Simulation summary

compound  space group  case  theory  remark  result
cleavage of Si2H6* into SiH3SiH2* + H* on a CoSi2(111) slab terminated by Si and pre-covered by 3.6 CO per nm²  -  lateral cell area: 1.12 nm²  rev-vdW-DF2  this method missed its lab check on clean surfaces' barriers; an adsorbed state may be short-lived  E_a,rev (from separately adsorbed products) 1.10 eV
clean Pt(110)  -  recoil ejection of Pt from the surface, outermost Pt atom (7 Pt–Pt bonds to the surface) given a recoil energy of 6.973 eV along the outward normal, 0.87 nm² cell, 0 K, single trajectory  r2SCAN molecular dynamics  -  maximum attractive force on the departing Pt atom 2.71 eV/Å; vertical rise Δz of Pt at maximum force 1.01 angstrom; off-normal flight angle at the point of Pt escape 1 °; parallel kinetic energy E_∥ of Pt on clearing the surface 0.00 eV; kinetic energy in the slab upon escape of the platinum atom 0.38 eV; maximum atomic displacement in the slab as the Pt atom clears the surface 0.27 angstrom
Pd2Si  P-62m  Cd migration by the interstitial mechanism  DFT-r2SCAN  -  q_Bader(Cd) at the transition state 0.44 e; transition-state cadmium magnetic moment 0 μ_B; transition-state relaxation volume 39.4 Å³; closest Cd-Pd contact in the saddle-point configuration 2.46 angstrom; closest Cd-Si contact in the saddle-point configuration 2.48 angstrom
beta-Ga2O3  C2/m, no. 12  (Ti(Ga)–O(i)) defect complex, charge 0, spin 1/2, on the Ga site with 6 O at a mean 2.00 Å, about C1 symmetry, nucleus: O with 2 Ga at 1.88 to 1.94 Å, 1 Ti at 1.95 Å and 1 O at 1.97 Å, 1.97 Å from the atom with the most spin  PBEsol on HSE06 geometries  this charge is never the stable one  isotropic ¹⁷O hyperfine constant A_iso -41.6 MHz; ¹⁷O dipolar hyperfine coupling T (A∥ = a_iso + 2T) -52.7 MHz; nuclear quadrupole coupling constant of ¹⁷O -2.31 MHz; integrated spin magnetization in the atom's Voronoi volume 0.310 electrons